Ni2GaSiGe2 [P1, triclinic]
functional: LDA
average DOS within approximately ±0.4 eV of the Fermi level: 0.267 states/eV per atom

FeCo2Ga [Fm-3m]
functional: PBEsol
net spin moment: 1.25 μB/atom
measured: saturation moment per atom 1.29 μB (at 4.2 or 5 K)

SrPtSnSiGe [P4mm, tetragonal], 2/2 superlattice
functional: HSEsol
theoretical VBM–CBM gap: 0.00 eV

TaTi [Pmmm, orthorhombic], 1/1 superlattice
functional: EAM (force field)
mean atomic volume: 17.7 Å3/atom

PtIn2 [Fm-3m]
functional: r²SCAN
E_form: -0.60 eV/atom

CoIr2PdSi4 [Pm, monoclinic]
functional: SevenNet-l3i5 (machine-learned potential)
bulk modulus B: 169 GPa

Zr2HfTiSi4 [P21, monoclinic], 2/2 superlattice
functional: PBEsol
mean atomic volume: 16.5 Å3/atom

LaYRh2In4 [Amm2], 1 + 1 superlattice
functional: r²SCAN
mean atomic volume: 22.5 Å3/atom